Calculated properties

According to r2SCAN+rVV10, C4Cl3CoO4Ge (R3) has a formation energy of -0.86 eV/atom.

According to DFT (r2SCAN), MnBiO (R-3m, #166) has a formation energy of -1.05 eV/atom.

According to DFT (PBEsol), Cu2ZnSiS2Te2 (C2) has a formation energy of -0.33 eV/atom.

According to rev-vdW-DF2, RuS4 (C2/c) has a formation energy of 0.06 eV/atom.